DFT results

## amorphous InGaZnO4 (cooled at 270 K/ps), Ga atom (bonded to 4 O; 3.58 Å from the defect) at an O vacancy holding one H (charge -1; as H on metal; the missing O was bonded to 2 In and 1 Ga; nearest metals Ga at 1.6 Å, In at 2.1 Å, In at 2.7 Å, Ga at 3.5 Å and Ga at 3.6 Å)
LAK on r²SCAN geometries results
remark: such values missed their lab check; a learned potential made the glass; it may ionize in a larger cell; metals trap two of the electrons, and in HSE06 such forms are almost never as stable as charge +1
quadrupole interaction constant C_Q of the ⁷¹Ga nucleus: -9.0 MHz

## amorphous SiO2 with 4.1 OH per nm², reaction O-[C6H15Si]* + MoCl5 → O-MoCl4* + [C6H15Si]Cl at a full inhibitor layer of (tert-butyl)(dimethylamino)dimethylsilane (bound by SiMe2(tBu)(NMe2) + H* → SiC6H15* + C2H7N; 2.1 per nm²), 1.45 nm² cell
r²SCAN+rVV10 results
remark: one patch of a glass that a learned potential made; the slab has a lower form
d_TS(Si–Cl), reacting atoms: 2.90 angstrom
d_TS(Mo–O), reacting atoms: 2.35 angstrom
d_TS(Si–O), reacting atoms: 2.18 angstrom
d_TS(Mo–Cl), reacting atoms: 2.32 angstrom